DFT results

1. polar orthorhombic HfO2 in Pca21, complex formed by Sr substituting for Hf and Sr substituting for Hf, charge -1, spin 1/2, about C1 symmetry, nucleus: Hf with 7 O at 2.02 to 2.29 Å, 3.99 Å from the atom with the most spin: DFT-HSE06 (remark: the electron may be partly the host's own; the isotropic part lacks core polarization) principal ¹⁷⁷Hf hyperfine value (smallest in size) 21.0 MHz, principal ¹⁷⁷Hf hyperfine value (middle in size) 21.4 MHz, principal ¹⁷⁷Hf hyperfine value (largest in size) 39.0 MHz